At the r²SCAN on r²SCAN+rVV10 geometries level, intact adsorbed NH2 on bare, unpassivated (100) TiN (adsorbate coverage of 0.86 per nm²) shows a Φ (with adsorbate) of 2.78 eV.
At the r²SCAN on r²SCAN+rVV10 geometries level, reacted RuO4 (turned into HO4Ru (with H from the slab, on Ru)) on Ru(0001), with a full layer of H in fcc hollows (coverage 0.99 per nm²) (remark: other products may be lower) shows a Φ (with adsorbate) of 5.69 eV.
According to r²SCAN on r²SCAN+rVV10 geometries, reacted trisilylamine (split into H6NSi3 (on Mo and O) and 3 × H (on Mo)) on Mo(110), with half a layer of O in threefold hollows (2×1) (coverage 0.89 per nm²) (remark: other products may be lower) has a Φ (with adsorbate) of 4.54 eV.